Calculated properties

Crystal, Symmetry, Case, Theory, Remark, Result
CaLaFe2O6, R32, "neutral vacant Fe site, calculated in a cell of 40 atoms", BEEF-vdW, doubtful, electronic DOS in a window of about ±0.4 eV centered on the Fermi energy 0.296 states/eV per atom; electron spin polarization in an energy window around EF -43.30 %
Ag5Cu2Al7, P-6m2, -, HISS, "doubtful: differences from other cells or methods may come from unequal k-meshes, smearings or other settings", electronic DOS in a window of about ±0.4 eV centered on the Fermi energy 0.222 states/eV per atom
Ti3TlC, Pm-3m, -, PBEsol, -, electronic DOS in a window of about ±0.4 eV centered on the Fermi energy 0.764 states/eV per atom; G_Hill 91.86 GPa; E_Hill 231.4 GPa; C11 309.7 GPa; C12 85.53 GPa; C44 80.40 GPa
fluorite-type CoSi2, Fm-3m, "Pd incorporated on the Si sublattice, sublattice concentration 1/32", HSE06, -, electronic DOS in a window of about ±0.4 eV centered on the Fermi energy 0.290 states/eV per atom
ordered Ta0.5Nb0.5Ru, P4/mmm, -, optB88-vdW, -, electronic DOS in a window of about ±0.4 eV centered on the Fermi energy 1.091 states/eV per atom
Sc4PtCu2Ga, R-3m, -, LDA, -, electronic DOS in a window of about ±0.4 eV centered on the Fermi energy 0.731 states/eV per atom
YAgAl, P3m1, "Mg substituting for Ag, 1 in 18", HSE06, -, electronic DOS in a window of about ±0.4 eV centered on the Fermi energy 0.402 states/eV per atom
SnSTe, C2, "neutral H at an interstitial site, calculated in a cell of 24 atoms", HSE06, -, electronic DOS in a window of about ±0.4 eV centered on the Fermi energy 0.147 states/eV per atom
BaPd4Bi2, P42/mnm, "Sn substituting for Bi, 1 in 8", r2SCAN+rVV10+SOC, -, electronic DOS in a window of about ±0.4 eV centered on the Fermi energy 0.537 states/eV per atom
Hf3B2Bi, P63/mmc, "neutral N interstitial, 36-atom cell", r2SCAN+SOC, -, electronic DOS in a window of about ±0.4 eV centered on the Fermi energy 0.354 states/eV per atom
IrPd5, P-6m2, "Pt incorporated on the Pd sublattice (site 2 of 3), sublattice concentration 1/45", PBEsol, -, electronic DOS in a window of about ±0.4 eV centered on the Fermi energy 1.719 states/eV per atom
Zr6GaBi, Pm-3, "Hg incorporated on the Ga sublattice, sublattice concentration 1/4", r2SCAN, -, electronic DOS in a window of about ±0.4 eV centered on the Fermi energy 1.106 states/eV per atom
V2MnNi3Ga2, Pn-3m, -, BEEF-vdW, -, electronic DOS in a window of about ±0.4 eV centered on the Fermi energy 0.932 states/eV per atom
Pt7Ag2, P-31m, -, OFR2, -, electronic DOS in a window of about ±0.4 eV centered on the Fermi energy 1.089 states/eV per atom
BaIr2, P4_332, "neutral O at an interstitial site, calculated in a cell of 24 atoms", MS-B86bl, -, electronic DOS in a window of about ±0.4 eV centered on the Fermi energy 0.580 states/eV per atom
MgPd4Zn2Ga, P4/mmm, -, vdW-DF-C09, -, electronic DOS in a window of about ±0.4 eV centered on the Fermi energy 0.312 states/eV per atom
BaMgZn2Ga2, P-3m1, "Li incorporated on the Zn sublattice, sublattice concentration 1/18", HSE12s, -, electronic DOS in a window of about ±0.4 eV centered on the Fermi energy 0.404 states/eV per atom
Ca2Pt2Ge, Fdd2, "neutral Ge-on-Pt antisite, 30-atom cell", r2SCAN, -, electronic DOS in a window of about ±0.4 eV centered on the Fermi energy 0.357 states/eV per atom
FePd2Au, P4/mmm, "neutral O at an interstitial site, calculated in a cell of 32 atoms", PBEsol, -, electronic DOS in a window of about ±0.4 eV centered on the Fermi energy 0.684 states/eV per atom; electron spin polarization in an energy window around EF -49.65 %; total magnetic moment per cell 29.38 μ_B; largest local spin magnetic moment μ_spin 3.073 μ_B
La2Pt2In, P4/mbm, "Pb incorporated on the In sublattice, sublattice concentration 1/6", PBEsol, -, electronic DOS in a window of about ±0.4 eV centered on the Fermi energy 0.609 states/eV per atom
ScNi2P2, P-3m1, "Ta substituting for Sc, 1 in 6", PBEsol, -, electronic DOS in a window of about ±0.4 eV centered on the Fermi energy 0.677 states/eV per atom
CaPt4Ag, F-43m, "neutral H at an interstitial site, calculated in a cell of 24 atoms", rev-vdW-DF2, -, electronic DOS in a window of about ±0.4 eV centered on the Fermi energy 0.538 states/eV per atom
FeCo2Pt, P4/mmm, -, r2SCAN-L, -, electronic DOS in a window of about ±0.4 eV centered on the Fermi energy 0.873 states/eV per atom; electron spin polarization in an energy window around EF -55.20 %; largest local spin magnetic moment μ_spin 2.851 μ_B
SrRu2Ga5, C2/m, -, HISS, -, electronic DOS in a window of about ±0.4 eV centered on the Fermi energy 0.416 states/eV per atom